{"formula": "gaseous SiCl2(NEtMe)", "case": "name: dichloro(ethylmethylamido)silicon", "xc": "binary-encounter-Bethe (BEB) theory on G0W0 levels//ωB97X-D3(BJ)", "remark": "not checked against measurements", "electron energy at the peak of the ionization cross section [eV]": 70}
{"formula": "gaseous BH3(CO)", "case": "name: carbonyltrihydridoboron", "xc": "binary-encounter-Bethe (BEB) theory on G0W0 levels//ωB97X-D3(BJ)", "remark": "not checked against measurements", "electron energy at the peak of the ionization cross section [eV]": 78}